DFT results

With DD-r2SCAN, we obtain for germanium at the aluminum position in alpha-Al2O3 [R-3c, rhombohedral] (net magnetization 0 μB (q = +1), 1 μB (q = 0)) (remark: one charge is never the lowest (negative U); from an extrapolated curve; such barriers missed their lab check, and real ones can be far lower) an E_b,n (classical, CC diagram, q = +1 before capture) of 0.07 eV.